Calculated properties

clean monoclinic HfO2(-111) surface, Nb atom (in Cl4Nb; bonded to 4 Cl, and to 2 O of the surface) of reacted NbCl5 (split into Cl4Nb (on Hf and O) and Cl (on Hf)), areal coverage of 0.76 per square nanometer
functional: r2SCAN ΔSCF on r2SCAN+rVV10 geometries
remark: its lab check passed, but had no case like this; its calibration, in a metal, may not carry over; other products may be lower; less sure, as electrons probably drifted into a level that the hole pulls down; less sure for a transition metal in a compound
core-level Nb 3d5/2 binding energy (from the vacuum level of the adsorbate-free surface, calibrated to one measured line): 212.74 eV